Calculated properties

DFT-PBEsol gives zinc-blende TiC (F-43m) an electron effective mass of 0.51 m_e.